At the HSE06 level, Tc on Si's site in diamond cubic Si in Fd-3m (in its lowest form at each charge) shows a variation in defect formation energy with Fermi level at the top of the valence band, charge state +1, isotropic volume change of -1.5% of 28 meV and a variation in defect formation energy with Fermi level at the top of the valence band, charge state +1, isotropic volume change of +1.5% of -28 meV.
According to HSE06, a substitutional phosphorus impurity at the carbon site paired with interstitial hydrogen in 4H-SiC in P6$_3$mc, no. 186 (global-minimum configuration found for each charge state) (remark: the pair may not be bound; not checked against measurements) has a variation in defect formation energy with Fermi level at the top of the valence band, charge state +2, isotropic volume change of -1.5% of 311 meV, a formation energy at -2% (001) biaxial strain relative to the unstrained crystal, charge state +2, Fermi level at the valence band maximum of 876 meV, a formation energy at +2% (001) biaxial strain relative to the unstrained crystal, charge state +2, Fermi level at the valence band maximum of -493 meV, a change in defect formation energy at -1% strain under uniaxial stress along [100] for charge state +2, most favorable orientation, Fermi level at the VBM of 263 meV and a change in defect formation energy at +1% strain under uniaxial stress along [100] for charge state +2, most favorable orientation, Fermi level at the VBM of -75 meV.
At the HSE06 level, a substitutional tellurium impurity at the oxygen site in monoclinic ZrO$_2$ in P2$_1$/c, no. 14 (global-minimum configuration found for each charge state) (remark: not checked against measurements) shows a formation energy change ΔE$_{form}$ of the defect in charge state 0 for a -1.5% hydrostatic change in cell volume of 233 meV, a formation energy change ΔE$_{form}$ of the defect in charge state 0 for a +1.5% hydrostatic change in cell volume of -264 meV, a change in defect formation energy at -2% biaxial strain in the (001) plane for charge state 0 of 997 meV, a change in defect formation energy at +2% biaxial strain in the (001) plane for charge state 0 of -920 meV, a strain-induced shift in formation energy for charge state q = 0, uniaxial stress along [100], ε = -1% of 60 meV and a strain-induced shift in formation energy for charge state q = 0, uniaxial stress along [100], ε = +1% of -80 meV.
At the HSE06 level, a substitutional oxygen impurity at the nitrogen site paired with a nitrogen monovacancy in w-AlN (global-minimum configuration found for each charge state) (remark: not checked against measurements) shows a variation in defect formation energy with Fermi level at the top of the valence band, charge state +1, isotropic volume change of -1.5% of -25 meV, a variation in defect formation energy with Fermi level at the top of the valence band, charge state +1, isotropic volume change of +1.5% of 15 meV, a formation energy at -2% (001) biaxial strain relative to the unstrained crystal, charge state +1, Fermi level at the valence band maximum of -345 meV, a formation energy at +2% (001) biaxial strain relative to the unstrained crystal, charge state +1, Fermi level at the valence band maximum of 163 meV, a change in defect formation energy at -1% strain under uniaxial stress along [100] for charge state +1, most favorable orientation, Fermi level at the VBM of -87 meV and a change in defect formation energy at +1% strain under uniaxial stress along [100] for charge state +1, most favorable orientation, Fermi level at the VBM of 23 meV.
According to HSE06, interstitial N in monoclinic HfO2 in P21/c (in its lowest form at each charge) (remark: not checked against measurements) has a variation in defect formation energy with Fermi level at the top of the valence band, charge state +1, isotropic volume change of -1.5% of 47 meV, a variation in defect formation energy with Fermi level at the top of the valence band, charge state +1, isotropic volume change of +1.5% of -52 meV, a formation energy at -2% (001) biaxial strain relative to the unstrained crystal, charge state +1, Fermi level at the valence band maximum of 183 meV, a formation energy at +2% (001) biaxial strain relative to the unstrained crystal, charge state +1, Fermi level at the valence band maximum of -169 meV, a change in defect formation energy at -1% strain under uniaxial stress along [100], charge state +1, Fermi level at the VBM of -5 meV and a change in defect formation energy at +1% strain under uniaxial stress along [100], charge state +1, Fermi level at the VBM of 5 meV.
According to PBEsol, a ruthenium substitutional in bcc W (remark: this method missed its lab check) has a ΔE$_f$ at a hydrostatic volume change ΔV/V$_0$ = -1.5% of -60 meV, a ΔE$_f$ at a hydrostatic volume change ΔV/V$_0$ = +1.5% of 56 meV, a change in defect formation energy at -2% biaxial strain in the (110) plane of -116 meV, a change in defect formation energy at +2% biaxial strain in the (110) plane of 69 meV, a change in defect formation energy at -1% strain under uniaxial stress along [100] of -24 meV and a change in defect formation energy at +1% strain under uniaxial stress along [100] of 11 meV.
At the HSE06 level, a substitutional fluorine impurity at the oxygen site paired with a substitutional fluorine impurity at the oxygen site in HfZrO$_4$ in Pc, no. 7 (ordered alloy, lowest-energy configuration for each charge state) (remark: not checked against measurements) shows a variation in defect formation energy with Fermi level at the top of the valence band, charge state -2, isotropic volume change of -1.5% of 114 meV, a variation in defect formation energy with Fermi level at the top of the valence band, charge state -2, isotropic volume change of +1.5% of -106 meV, a formation energy at -2% (001) biaxial strain relative to the unstrained crystal, charge state -2, Fermi level at the valence band maximum of -104 meV, a formation energy at +2% (001) biaxial strain relative to the unstrained crystal, charge state -2, Fermi level at the valence band maximum of 61 meV, a change in defect formation energy at -1% strain under uniaxial stress along [100], charge state -2, Fermi level at the VBM of -86 meV and a change in defect formation energy at +1% strain under uniaxial stress along [100], charge state -2, Fermi level at the VBM of 78 meV.
According to HSE06, a nitrogen self-interstitial in beta-Si$_3$N$_4$ (global-minimum configuration found for each charge state) (remark: not checked against measurements) has a variation in defect formation energy with Fermi level at the top of the valence band, charge state +1, isotropic volume change of -1.5% of 288 meV, a variation in defect formation energy with Fermi level at the top of the valence band, charge state +1, isotropic volume change of +1.5% of -283 meV, a formation energy at -2% (001) biaxial strain relative to the unstrained crystal, charge state +1, Fermi level at the valence band maximum of 838 meV, a formation energy at +2% (001) biaxial strain relative to the unstrained crystal, charge state +1, Fermi level at the valence band maximum of -853 meV, a change in defect formation energy at -1% strain under uniaxial stress along [100] for charge state +1, most favorable orientation, Fermi level at the VBM of 44 meV and a change in defect formation energy at +1% strain under uniaxial stress along [100] for charge state +1, most favorable orientation, Fermi level at the VBM of -168 meV.
According to HSE06, a substitutional carbon impurity at the oxygen site paired with a substitutional fluorine impurity at the oxygen site in cubic In$_2$O$_3$ (global-minimum configuration found for each charge state) (remark: not checked against measurements) has a variation in defect formation energy with Fermi level at the top of the valence band, charge state -1, isotropic volume change of -1.5% of 175 meV, a variation in defect formation energy with Fermi level at the top of the valence band, charge state -1, isotropic volume change of +1.5% of -175 meV, a change in defect formation energy at -2% biaxial strain in the (001) plane, most favorable orientation, charge state -1, Fermi level at the VBM of 163 meV, a change in defect formation energy at -1% strain under uniaxial stress along [110] for charge state -1, most favorable orientation, Fermi level at the VBM of 16 meV and a change in defect formation energy at +1% strain under uniaxial stress along [110] for charge state -1, most favorable orientation, Fermi level at the VBM of -58 meV.
According to HSE06, a substitutional fluorine impurity at the oxygen site paired with a substitutional fluorine impurity at the oxygen site in low quartz (SiO$_2$) (global-minimum configuration found for each charge state) (remark: the pair may not be bound; not checked against measurements) has a variation in defect formation energy with Fermi level at the top of the valence band, charge state -2, isotropic volume change of -1.5% of -21 meV, a variation in defect formation energy with Fermi level at the top of the valence band, charge state -2, isotropic volume change of +1.5% of 29 meV, a formation energy at -2% (001) biaxial strain relative to the unstrained crystal, charge state -2, Fermi level at the valence band maximum of -50 meV, a formation energy at +2% (001) biaxial strain relative to the unstrained crystal, charge state -2, Fermi level at the valence band maximum of 117 meV, a change in defect formation energy at -1% strain under uniaxial stress along [100] for charge state -2, most favorable orientation, Fermi level at the VBM of -76 meV and a change in defect formation energy at +1% strain under uniaxial stress along [100] for charge state -2, most favorable orientation, Fermi level at the VBM of -54 meV.
At the HSE06 level, Mg on Ga's site next to interstitial F in wurtzite GaN in P63mc (in its lowest form at each charge) (remark: not checked against measurements) shows a variation in defect formation energy with Fermi level at the top of the valence band, charge state -2, isotropic volume change of -1.5% of 223 meV, a variation in defect formation energy with Fermi level at the top of the valence band, charge state -2, isotropic volume change of +1.5% of -220 meV, a formation energy at -2% (001) biaxial strain relative to the unstrained crystal, charge state -2, Fermi level at the valence band maximum of 310 meV, a formation energy at +2% (001) biaxial strain relative to the unstrained crystal, charge state -2, Fermi level at the valence band maximum of -620 meV, a change in defect formation energy at -1% strain under uniaxial stress along [100] for charge state -2, most favorable orientation, Fermi level at the VBM of -22 meV and a change in defect formation energy at +1% strain under uniaxial stress along [100] for charge state -2, most favorable orientation, Fermi level at the VBM of -135 meV.
According to PBEsol, a substitutional silicon impurity at the titanium site in rock-salt TiN in Fm$\bar{3}$m, no. 225 (remark: not checked against measurements) has a ΔE$_f$ at a hydrostatic volume change ΔV/V$_0$ = -1.5% of -71 meV, a ΔE$_f$ at a hydrostatic volume change ΔV/V$_0$ = +1.5% of 64 meV, a change in defect formation energy at -2% biaxial strain in the (001) plane of -187 meV, a change in defect formation energy at +2% biaxial strain in the (001) plane of 105 meV, a change in defect formation energy at -1% strain under uniaxial stress along [100] of -35 meV and a change in defect formation energy at +1% strain under uniaxial stress along [100] of 25 meV.
At the HSE06 level, a substitutional aluminum impurity at the gallium site paired with a substitutional nitrogen impurity at the oxygen site in InGaZnO$_4$ in P2/m, no. 10 (chemically ordered cations, lowest-energy relaxed structure in each charge state) (remark: the pair may not be bound; the supercell may bias an open shell's anisotropy; not checked against measurements) shows a formation energy change ΔE$_{form}$ of the defect in charge state 0 for a -1.5% hydrostatic change in cell volume of -20 meV, a formation energy change ΔE$_{form}$ of the defect in charge state 0 for a +1.5% hydrostatic change in cell volume of 17 meV, a change in defect formation energy at -2% biaxial strain in the (001) plane for charge state 0 of -15 meV, a change in defect formation energy at +2% biaxial strain in the (001) plane for charge state 0 of 36 meV, a strain-induced shift in formation energy for charge state q = 0, uniaxial stress along [100], ε = -1% of -7 meV and a strain-induced shift in formation energy for charge state q = 0, uniaxial stress along [100], ε = +1% of 9 meV.
According to HSE06, Ag on Ga's site in beta-Ga2O3 in C2/m (in its lowest form at each charge) (remark: the supercell may bias an open shell's anisotropy; not checked against measurements) has a variation in defect formation energy with Fermi level at the top of the valence band, charge state -1, isotropic volume change of -1.5% of 175 meV, a variation in defect formation energy with Fermi level at the top of the valence band, charge state -1, isotropic volume change of +1.5% of -172 meV, a formation energy at -2% (001) biaxial strain relative to the unstrained crystal, charge state -1, Fermi level at the valence band maximum of 340 meV, a formation energy at +2% (001) biaxial strain relative to the unstrained crystal, charge state -1, Fermi level at the valence band maximum of -473 meV, a change in defect formation energy at -1% strain under uniaxial stress along [100], charge state -1, Fermi level at the VBM of 17 meV and a change in defect formation energy at +1% strain under uniaxial stress along [100], charge state -1, Fermi level at the VBM of -22 meV.
According to PBEsol, a substitutional germanium impurity at the scandium site in L12 Al$_3$Sc in Pm$\bar{3}$m, no. 221 (remark: not checked against measurements) has a ΔE$_f$ at a hydrostatic volume change ΔV/V$_0$ = -1.5% of 22 meV, a ΔE$_f$ at a hydrostatic volume change ΔV/V$_0$ = +1.5% of -23 meV, a change in defect formation energy at -2% biaxial strain in the (001) plane of 27 meV, a change in defect formation energy at +2% biaxial strain in the (001) plane of -62 meV, a change in defect formation energy at -1% strain under uniaxial stress along [100] of 7 meV and a change in defect formation energy at +1% strain under uniaxial stress along [100] of -12 meV.
At the HSE06 level, a substitutional phosphorus impurity at the oxygen site in wurtzite ZnO in P6$_3$mc, no. 186 (global-minimum configuration found for each charge state) (remark: not checked against measurements) shows a variation in defect formation energy with Fermi level at the top of the valence band, charge state -1, isotropic volume change of -1.5% of 188 meV, a variation in defect formation energy with Fermi level at the top of the valence band, charge state -1, isotropic volume change of +1.5% of -186 meV, a formation energy at -2% (001) biaxial strain relative to the unstrained crystal, charge state -1, Fermi level at the valence band maximum of 225 meV, a formation energy at +2% (001) biaxial strain relative to the unstrained crystal, charge state -1, Fermi level at the valence band maximum of -262 meV, a change in defect formation energy at -1% strain under uniaxial stress along [100] for charge state -1, most favorable orientation, Fermi level at the VBM of 15 meV and a change in defect formation energy at +1% strain under uniaxial stress along [100] for charge state -1, most favorable orientation, Fermi level at the VBM of -52 meV.
According to HSE06, interstitial P in zinc-blende InP in F-43m (in its lowest form at each charge) has a variation in defect formation energy with Fermi level at the top of the valence band, charge state +1, isotropic volume change of -1.5% of 148 meV, a variation in defect formation energy with Fermi level at the top of the valence band, charge state +1, isotropic volume change of +1.5% of -145 meV, a change in defect formation energy at -2% biaxial strain in the (001) plane, most favorable orientation, charge state +1, Fermi level at the VBM of -40 meV, a change in defect formation energy at +2% biaxial strain in the (001) plane, most favorable orientation, charge state +1, Fermi level at the VBM of -199 meV, a change in defect formation energy at -1% strain under uniaxial stress along [110] for charge state +1, most favorable orientation, Fermi level at the VBM of -4 meV and a change in defect formation energy at +1% strain under uniaxial stress along [110] for charge state +1, most favorable orientation, Fermi level at the VBM of -56 meV.
At the HSE06 level, N on O's site next to a vacancy of O in rutile GeO2 in P42/mnm (in its lowest form at each charge) (remark: not checked against measurements) shows a variation in defect formation energy with Fermi level at the top of the valence band, charge state +1, isotropic volume change of -1.5% of 81 meV, a variation in defect formation energy with Fermi level at the top of the valence band, charge state +1, isotropic volume change of +1.5% of -91 meV, a formation energy at -2% (001) biaxial strain relative to the unstrained crystal, charge state +1, Fermi level at the valence band maximum of 87 meV, a formation energy at +2% (001) biaxial strain relative to the unstrained crystal, charge state +1, Fermi level at the valence band maximum of -178 meV, a change in defect formation energy at -1% strain under uniaxial stress along [100] for charge state +1, most favorable orientation, Fermi level at the VBM of 8 meV and a change in defect formation energy at +1% strain under uniaxial stress along [100] for charge state +1, most favorable orientation, Fermi level at the VBM of -28 meV.
According to HSE06, a carbon self-interstitial paired with interstitial hydrogen in diamond (C) (global-minimum configuration found for each charge state) has a variation in defect formation energy with Fermi level at the top of the valence band, charge state +1, isotropic volume change of -1.5% of 551 meV, a variation in defect formation energy with Fermi level at the top of the valence band, charge state +1, isotropic volume change of +1.5% of -536 meV, a change in defect formation energy at -2% biaxial strain in the (001) plane, most favorable orientation, charge state +1, Fermi level at the VBM of 844 meV, a change in defect formation energy at +2% biaxial strain in the (001) plane, most favorable orientation, charge state +1, Fermi level at the VBM of -1304 meV, a change in defect formation energy at -1% strain under uniaxial stress along [110] for charge state +1, most favorable orientation, Fermi level at the VBM of 196 meV and a change in defect formation energy at +1% strain under uniaxial stress along [110] for charge state +1, most favorable orientation, Fermi level at the VBM of -366 meV.
According to HSE06, a substitutional nitrogen impurity at the oxygen site paired with a lanthanum monovacancy in hexagonal La$_2$O$_3$ (global-minimum configuration found for each charge state) (remark: not checked against measurements) has a variation in defect formation energy with Fermi level at the top of the valence band, charge state +2, isotropic volume change of -1.5% of 90 meV, a variation in defect formation energy with Fermi level at the top of the valence band, charge state +2, isotropic volume change of +1.5% of -123 meV, a formation energy at -2% (001) biaxial strain relative to the unstrained crystal, charge state +2, Fermi level at the valence band maximum of -96 meV, a formation energy at +2% (001) biaxial strain relative to the unstrained crystal, charge state +2, Fermi level at the valence band maximum of 39 meV, a change in defect formation energy at -1% strain under uniaxial stress along [100] for charge state +2, most favorable orientation, Fermi level at the VBM of 54 meV and a change in defect formation energy at +1% strain under uniaxial stress along [100] for charge state +2, most favorable orientation, Fermi level at the VBM of 23 meV.
At the HSE06 level, a substitutional silicon impurity at the aluminum site paired with an oxygen monovacancy in α-Al$_2$O$_3$ (global-minimum configuration found for each charge state) (remark: not checked against measurements) shows a variation in defect formation energy with Fermi level at the top of the valence band, charge state +1, isotropic volume change of -1.5% of -75 meV, a variation in defect formation energy with Fermi level at the top of the valence band, charge state +1, isotropic volume change of +1.5% of 65 meV, a formation energy at -2% (001) biaxial strain relative to the unstrained crystal, charge state +1, Fermi level at the valence band maximum of -135 meV, a formation energy at +2% (001) biaxial strain relative to the unstrained crystal, charge state +1, Fermi level at the valence band maximum of 292 meV, a change in defect formation energy at -1% strain under uniaxial stress along [100] for charge state +1, most favorable orientation, Fermi level at the VBM of -34 meV and a change in defect formation energy at +1% strain under uniaxial stress along [100] for charge state +1, most favorable orientation, Fermi level at the VBM of 32 meV.